{"compound": "W10O29", "space_group": "P2/m, No. 10", "method": "optB86b-vdW", "spin moment per W atom [μ_B]": 0.00}